First-principles data

Compound, System, Method, Remark, Result
bare Ru(0001), "reaction Ru(tmm)(CO)3 → Ru(tmm)(CO)2* + CO* (Ru(tmm)(CO)3 = tricarbonyl(trimethylenemethane)ruthenium) at a full inhibitor layer of pyridine (bound by pyridine → pyridine*; 2.5 per nm²), 1.57 nm² cell", r²SCAN+rVV10, "the inhibitors move aside, over an unknown barrier", atoms-in-molecules (AIM) charge of the reacting C atom at the transition state 0.74 e
α-cristobalite SiO2(101) with 4.9 single silanols per nm², "reaction O-Hf(C5H5)(NMe2)2* + H → O-Hf(C5H5)(NMe2)(NMeCH2)* + H2 (hydrogen abstraction by a radical; following O-H* + HfCp(NMe2)3 → O-Hf(C5H5)(NMe2)2* + HNMe2; the grafted Hf is bonded to one O of the surface), 1.63 nm² cell", r²SCAN+rVV10, -, Bader partial charge of the reacting carbon atom at the transition state 0.39 e
bare molybdenum(110), "reaction Si(nPr)(OMe)3 → SiC5H13O2* + CH2O* + H* (in which further bonds part too; Si(nPr)(OMe)3 = trimethoxy(propyl)silane), 1.12 nm² cell", r²SCAN+rVV10, -, atoms-in-molecules (AIM) charge of the reacting C atom at the transition state 0.30 e; atoms-in-molecules (AIM) charge of the reacting H atom at the transition state -0.15 e